According to DFT (PBEsol), Ag₂Sb (silver antimonide) in C2/c, #15 has a mean distance from the Sb site to its 12 nearest neighbours of 3.082 Å.